crystal & symmetry & functional & remark & energy of mixing from Nb3W and Mo3W in the Pm-3n structure [meV/atom] \\
\hline
NbMo5W2 & P-4m2 & vdW-DF3-opt2 & doubtful & -16.69 \\